Calculated properties

HSE06 gives P on the Ga site in zinc-blende GaP (charge +1, spin 1/2, about C3v symmetry, nucleus: P with 3 Ga at 2.34 to 2.35 Å and 1 P at 2.57 Å, with the most spin) (remark: the isotropic part lacks core polarization) a ³¹P HFC A$_{xx}$ (principal value of smallest magnitude) of 540 MHz, a ³¹P hyperfine parameter A$_{yy}$ (principal value of intermediate magnitude) of 540 MHz and a strongest principal phosphorus-31 hyperfine coupling of 935 MHz.